- CrZrSe3 in R-3: r²SCAN DOS(EF) 0.25 per eV per atom